DFT results

Calculations on ScPd5Sb (P4/mmm, no. 123) (at the lattice parameters of ScPd5As) with DFT (PBEsol) yield a DOS near EF (about ±0.2 eV) of 0.165 states/eV per atom.
Calculations on YZrF6 (Fm-3m, no. 225) (uniaxial ε_[110] = +1.5%, ε⊥ = 0) with r2SCAN meta-GGA yield a DOS near EF (about ±0.2 eV) of 1.020 states/eV per atom, a strain energy Es of 1.627 meV/atom and a uniaxial tensile stress (negative in compression) of 1.699 GPa.
With DFT-LDA, we obtain for RhCu5 (Cmmm, no. 65) ([100], [001] shear strain component = +3.6%) a DOS near EF (about ±0.2 eV) of 0.472 states/eV per atom.
Calculations on Nb3Sb (Pm-3n, no. 223) with r2SCAN meta-GGA yield a DOS near EF (about ±0.2 eV) of 0.496 states/eV per atom, a shear modulus (VRH average) of 88.73 GPa, a VRH Young's modulus of 228.9 GPa, a C11 of 334.6 GPa, a C12 of 105.4 GPa and a C44 of 74.70 GPa.